Within DFT (PBEsol), Cs4Ag3AuO4 (space group Fmm2) is found to have a mean separation ⟨d⟩ between silver and its 2 closest neighbors of 2.039 Å.